DFT results

LDA run on Li₂AuAs in P6₃/mmc finished: density of states within about 0.2 eV of the Fermi energy = 0.070 states/eV per atom
HSE06 run on AuGeSb in P3m1 finished: density of states within about 0.2 eV of the Fermi energy = 0.377 states/eV per atom, mean Fermi speed = 12.78 10⁵ m/s
BLYP run on NaZr₂SbTe₂ in R3̄m finished: density of states within about 0.2 eV of the Fermi energy = 0.398 states/eV per atom
r2SCAN run on Fe₂CuAl₃ in P4/mmm finished: density of states within about 0.2 eV of the Fermi energy = 0.682 states/eV per atom
HSE06 run on TiWS₂Se₂ in Cm finished: density of states within about 0.2 eV of the Fermi energy = 0.273 states/eV per atom
PBEsol+SOC run on Fe₂NiGa in F4̄3m, constrained to the Fe₂NiSi lattice finished: density of states within about 0.2 eV of the Fermi energy = 0.582 states/eV per atom, max. atomic spin moment m_s = 2.556 Bohr magnetons, maximum absolute m_orb over all atomic sites = 0.052 Bohr magnetons
r2SCAN-L run on ZrAuZn in P63/mmc finished: density of states within about 0.2 eV of the Fermi energy = 0.487 states/eV per atom
AM05 run on Pd₅Sn in C2/m finished: density of states within about 0.2 eV of the Fermi energy = 0.593 states/eV per atom
r2SCAN+rVV10 run on Sc₆TaVO₂ in Fm3̄m finished: density of states within about 0.2 eV of the Fermi energy = 0.872 states/eV per atom, spin polarization near E_F = -31.28 %, max. atomic spin moment m_s = 2.965 Bohr magnetons
HSE06 run on Ta2ZrSi2C5 in P3m1, on the lattice of Ta2TiSi2C5 finished: density of states within about 0.2 eV of the Fermi energy = 0.199 states/eV per atom
LDA+U run on BaLu₂O₃ in P3̄m1 finished: density of states within about 0.2 eV of the Fermi energy = 0.370 states/eV per atom
HSE12s run on MgNi₂Al in P4/mmm, +2.25% axial strain in the [110] direction finished: density of states within about 0.2 eV of the Fermi energy = 0.377 states/eV per atom, mean Fermi speed = 7.017 10⁵ m/s, elastic strain energy = 3.572 meV/atom, uniaxial normal stress (compression negative) = 3.198 GPa
SOGGA11 run on NbMo₄Pt₂Al in P4̄m2, constrained to the NbMo₄Pt₂Cu lattice finished: density of states within about 0.2 eV of the Fermi energy = 0.808 states/eV per atom
HSE06 run on YAg2Al in Fm-3m finished: density of states within about 0.2 eV of the Fermi energy = 0.298 states/eV per atom, mean Fermi speed = 8.030 10⁵ m/s
MS-PBEl run on Ti₂CAs in P6₃/mmc finished: density of states within about 0.2 eV of the Fermi energy = 0.587 states/eV per atom
rev-vdW-DF2 run on Ru₂AgGa₄ in I4/mmm finished: density of states within about 0.2 eV of the Fermi energy = 0.456 states/eV per atom
rMS-RPBEl run on HfZrIn in P4/nmm finished: density of states within about 0.2 eV of the Fermi energy = 0.912 states/eV per atom
vdW-DF-C09 run on PdNi2Ge4 in R-3m, +4.5% biaxial strain in the (0001) plane finished: density of states within about 0.2 eV of the Fermi energy = 0.382 states/eV per atom
AM05 run on Ti₆CoSe₂ in P6̄2m finished: density of states within about 0.2 eV of the Fermi energy = 0.711 states/eV per atom
LDA run on K2CdF6 in Fm-3m, on the lattice of Rb2CdF6 (remark: doubtful: a missing or small moment may come from starting with too little spin, or none) finished: density of states within about 0.2 eV of the Fermi energy = 0.852 states/eV per atom
LDA (VWN) run on LaCuAlSi2 in I4mm finished: density of states within about 0.2 eV of the Fermi energy = 0.256 states/eV per atom
r2SCAN run on Y₂ZnC in P6₃/mmc finished: density of states within about 0.2 eV of the Fermi energy = 0.930 states/eV per atom
PBEsol run on BaSrCu₂As₂ in P3̄m1 finished: density of states within about 0.2 eV of the Fermi energy = 0.160 states/eV per atom, G_H = 40.46 GPa, Young's modulus E in the Hill approximation = 99.79 GPa, stiffness matrix element C11 = 134.0 GPa, stiffness matrix element C12 = 34.11 GPa, stiffness matrix element C13 = 37.45 GPa
vdW-DF-C09 run on ScPt₂Si₂ in I4/mmm finished: density of states within about 0.2 eV of the Fermi energy = 0.594 states/eV per atom